{"formula": "orthorhombic ordered Hf₀.₇₅Zr₀.₂₅O₂", "sg": "Pmm2", "case": "nitrogen atom occupying an oxygen lattice site (N_O) (site 2 of 6), dopant: N, 12.5%", "xc": "PBEsol", "lattice constant a [Å]": 3.566, "lattice constant b [Å]": 7.312, "lattice constant c [Å]": 5.112, "mean distance from the doped site to its 2 nearest neighbours [Å]": 2.102, "change in volume per atom [%]": 1.103}
{"formula": "rhombohedral C₄Ti₃W", "sg": "R3̄m", "xc": "PBE", "lattice constant a [Å]": 3.066, "lattice constant c [Å]": 30.18}
{"formula": "monoclinic GeSSb₂Te₃", "sg": "Cm", "xc": "rVV10", "lattice constant a [Å]": 7.353, "lattice constant b [Å]": 4.247, "lattice constant c [Å]": 13.96, "density [g/cm³]": 5.659, "mean distance to the nearest neighbour [Å]": 2.953, "mean distance from Ge to its 3 nearest neighbours [Å]": 2.854}
{"formula": "tetragonal ordered Sn₀.₅Ge₀.₂₅Si₀.₂₅", "sg": "P4̄m2", "xc": "r2SCAN", "lattice constant a [Å]": 4.297, "lattice constant c [Å]": 6.051}
{"formula": "Na3Cl2I", "sg": "P-3m1", "case": "Se substituting for I, under +2.4% of biaxial strain in the (0001) plane (on the ordered crystal's own axes), 1 in 4", "xc": "PBE", "lattice constant a [Å]": 4.328, "lattice constant c [Å]": 10.11, "mean distance from the doped site to its 6 nearest neighbours [Å]": 3.088, "change in volume per atom [%]": -0.304}
{"formula": "AlB2-type B₂Y", "sg": "P6/mmm", "case": "carbon atom occupying a boron lattice site (C_B), dopant: C, 12.5%", "xc": "r2SCAN", "lattice constant a [Å]": 3.237, "lattice constant c [Å]": 3.883, "mean distance from the doped site to its 3 nearest neighbours [Å]": 1.845, "change in volume per atom [%]": -3.354}
{"formula": "orthorhombic C₃Si₂Sn", "sg": "Imm2", "xc": "PBE", "lattice constant a [Å]": 3.242, "lattice constant b [Å]": 9.771, "lattice constant c [Å]": 4.626}
{"formula": "trigonal GaIn₄N₆Sc", "sg": "P3m1", "case": "tin atom occupying an indium lattice site (Sn_In) (site 2 of 4), site fraction 1/12", "xc": "LDA", "lattice constant a [Å]": 3.460, "lattice constant c [Å]": 16.50, "mean distance from the doped site to its 4 nearest neighbours [Å]": 2.068, "change in volume per atom [%]": 0.214}
{"formula": "Sr3ZrTi2O9", "sg": "P-3m1", "xc": "LDA", "lattice constant a [Å]": 5.567, "lattice constant c [Å]": 6.840}
{"formula": "CdZn3O4", "sg": "Cm", "xc": "PBE", "lattice constant a [Å]": 10.85, "lattice constant b [Å]": 6.731, "lattice constant c [Å]": 7.958, "density [g/cm³]": 5.793, "mean distance to the nearest neighbour [Å]": 2.024, "β of the conventional cell [°]": 132.7}
{"formula": "tetragonal LaRuSi", "sg": "P4/nmm", "case": "iron atom occupying a ruthenium lattice site (Fe_Ru), site fraction 1/8", "xc": "PBEsol", "lattice constant a [Å]": 4.193, "lattice constant c [Å]": 7.018, "mean distance from the doped site to its 4 nearest neighbours [Å]": 2.346, "change in volume per atom [%]": -0.891}
{"formula": "triclinic ordered GeSb₂Se₀.₅Te₃.₅", "sg": "P1", "xc": "r²SCAN+rVV10", "lattice constant a [Å]": 4.214, "lattice constant b [Å]": 7.288, "lattice constant c [Å]": 14.12}